First-principles data

compound  symmetry  system  functional  NH$_{2}$ adsorption energy (RPBE) [eV]
Tm2Mn2Co15  R-3m  (10-11) surface  RPBE  -0.83